DFT results

At the r2SCAN level, monoclinic AgP8I in Pm, no. 6 shows an atomic volume of 28.6 Å³/atom.
At the strained cells' levels (r²SCAN, without spin-orbit coupling) level, monoclinic ZnBe2S3 in Cc, no. 9 shows a deformation potential constant for holes of 1.9 eV.